First-principles data

We ran HSE06 on Li on Al's site in wurtzite AlN in P63mc (charge -1, spin 1/2, about C3v symmetry, nucleus: Al with 4 N at 1.87 to 1.91 Å, 1.89 Å from the atom with the most spin, mean of 3 alike) (remark: the isotropic part lacks core polarization) and found that its isotropic component of the aluminum-27 hyperfine interaction is -26.8 MHz and its ²⁷Al anisotropic hyperfine constant b (A∥ = a + 2b) is 1.01 MHz.

We ran PBEsol on HSE06 geometries on the Ca–Si complex (Ca_Al–Si_Al) in corundum (Al₂O₃) (charge +2, spin 1, about C1 symmetry, nucleus: Al with 6 O at 1.80 to 2.20 Å, 2.2 Å from the atom with the most spin) (remark: the isotropic part lacks core polarization) and found that its isotropic component of the aluminum-27 hyperfine interaction is -6.85 MHz and its ²⁷Al anisotropic hyperfine constant b (A∥ = a + 2b) is 0.07 MHz.